Simulation summary

crystal	symmetry	case	method	remark	result
3C-SiC	F-43m	C on Si's site next to a vacancy of Si, 3C polytype, charge -1, spin 3/2, about Cs symmetry, nucleus: C with 1 C at 1.67 Å and 3 Si at 1.91 to 1.93 Å, 2.55 Å from the atom with the most spin	r²SCAN on HSE06 geometries	-	atomic spin population (Voronoi partitioning) 0.048 electrons
ferroelectric orthorhombic hafnium(IV) oxide	-	defect pair of fluorine substituting for oxygen and zirconium substituting for hafnium, charge 0, spin 1/2, on the O site with 3 Hf at a mean 2.10 Å, about C1 symmetry, nucleus: Hf with 7 O at 2.06 to 2.25 Å, 3.22 Å from the atom with the most spin	HSE06	the electron may be partly the host's own	atomic spin population (Voronoi partitioning) 0.091 electrons; p-orbital spin population in the atom's PAW sphere 0.002 electrons; d-orbital spin population in the atom's PAW sphere 0.074 electrons